{"compound": "Cd(0001) on HfO2(101) (tetragonal zirconia structure)", "method": "r²SCAN+rVV10", "remark": "this method failed a lab check: a work of adhesion's change between two substrates", "equilibrium contact angle [deg]": 95}
{"compound": "BaSrMgAsP", "space_group": "No. 36", "method": "r²SCAN + spin-orbit coupling", "Sb (undoped, 600 K) [μV/K]": -279}
{"compound": "Sr-Ni-Au compound Sr4NiAu", "space_group": "No. 15", "method": "r2SCAN", "electric field gradient (EFG) Vzz at gold nuclei [×10²¹ V/m²]": 8.34, "EFG asymmetry (Au)": 0.12}
{"compound": "alpha-zirconium sulphate", "system": "at T = 300 K", "method": "r2SCAN", "phonon frequency at which cumulative κ_lat reaches 50% of the total [cm^-1]": 76, "phonon frequency at which cumulative κ_lat reaches 90% of the total [cm^-1]": 290}
{"compound": "MgAuGa3", "space_group": "P21/m", "system": "197Au Mössbauer spectrum", "method": "r2SCAN", "electric quadrupole splitting at the gold nucleus [mm/s]": -1.36, "electric field gradient (EFG) Vzz at gold nuclei [×10²¹ V/m²]": -12.7, "EFG asymmetry (Au)": 0.22}
{"compound": "ordered Bi2Te1.5Se1.5", "space_group": "No. 160", "system": "valence-band holes", "method": "HSE06 + spin-orbit coupling", "absolute Seebeck coefficient S(T = 900 K) at doping level N = 1e+18 cm⁻³ [μV/K]": -7, "absolute Seebeck coefficient S(T = 900 K) at doping level N = 1e+19 cm⁻³ [μV/K]": 35}
{"compound": "LaIrSb (lanthanum iridium antimonide)", "space_group": "No. 62", "system": "193Ir Mössbauer spectrum", "method": "r2SCAN", "electric quadrupole splitting at the iridium nucleus [mm/s]": 1.65, "electric field gradient (EFG) Vzz at iridium nuclei [×10²¹ V/m²]": 10.1, "EFG asymmetry (Ir)": 0.62}
{"compound": "LiOsCl6 (lithium osmium chloride)", "space_group": "No. 12", "method": "r²SCAN+rVV10", "EFG asymmetry (Li)": 0.05, "electric field gradient (EFG) Vzz at osmium nuclei [×10²¹ V/m²]": -5.61, "EFG asymmetry (Os)": 0.38}
{"compound": "CrCoRuGa", "space_group": "F-43m", "method": "r²SCAN + spin-orbit coupling", "μ_orb of Cr (spins ∥ [1 −1 1]) [μB]": -0.008, "μ_orb of Ru (spins ∥ [1 −1 1]) [μB]": 0.016, "μ_orb of Cr (spins ∥ [110]) [μB]": -0.012, "μ_orb of Co (spins ∥ [110]) [μB]": 0.038, "μ_orb of Ru (spins ∥ [110]) [μB]": 0.006}
{"compound": "Mn-Pt-Sn compound MnPt2Sn4", "space_group": "No. 166", "method": "r²SCAN + spin-orbit coupling", "MCA constant [MJ/m³]": -0.087, "magnetic anisotropy ΔE [meV per magnetic atom]": -0.082}
{"compound": "HgCrF5 (mercury chromium fluoride)", "space_group": "No. 15", "method": "r²SCAN+U", "electric field gradient (EFG) Vzz at mercury nuclei [×10²¹ V/m²]": -19.1, "EFG asymmetry (Hg)": 0.47, "magnitude of the Hg quadrupole coupling constant [MHz]": 178, "highest ν_NQR(Hg) [MHz]": 92.5}
{"compound": "Y-Ir-Ga compound Y2IrGa", "space_group": "No. 11", "system": "193Ir Mössbauer spectrum", "method": "r2SCAN", "electric quadrupole splitting at the iridium nucleus [mm/s]": 4.37, "electric field gradient (EFG) Vzz at iridium nuclei [×10²¹ V/m²]": 28.3, "EFG asymmetry (Ir)": 0.11}